Calculated properties

Calculations on Nb₆NiS₁₄ (R3, rhombohedral) with r2SCAN+rVV10 yield a net magnetic moment of 0.00 μB/atom.
With r2SCAN, we obtain for Ta₁₂BaS₈ (C2, monoclinic) a net magnetic moment of 0.00 μB/atom.
Calculations on GeWO₄ (P2₁3, cubic) with HSE06 yield a net magnetic moment of 0.00 μB/atom.
Calculations on Rh₇Mg₃CaP₆ (R3̄m, rhombohedral) with r2SCAN yield a net magnetic moment of 0.00 μB/atom.
Calculations on V₂Tl₃KO₇ (P3, trigonal) with r2SCAN yield a net magnetic moment of 0.00 μB/atom.
Calculations on TaAlSrBaO₆ (F4̄3m, cubic) with HSE06 yield a net magnetic moment of 0.00 μB/atom.
With r2SCAN, we obtain for Nb₁₂Si₁₁B (Amm2, orthorhombic) a net magnetic moment of 0.00 μB/atom.
With r2SCAN, we obtain for Sn₅Ru₈Ta₃ (R3̄m, rhombohedral) a net magnetic moment of 0.18 μB/atom.
Calculations on Pd₂Y₃Li (Fd3̄m, cubic) with r2SCAN yield a net magnetic moment of 0.00 μB/atom.
Calculations on MgAs2O6 (P-31m) with HSE06 yield a net magnetic moment of 0.00 μB/atom.
With r2SCAN+rVV10, we obtain for KNaSb2F10 (P1) a net magnetic moment of 0.00 μB/atom.
With r2SCAN, we obtain for AlZn₂O₃F (P4₁, tetragonal) a net magnetic moment of 0.00 μB/atom.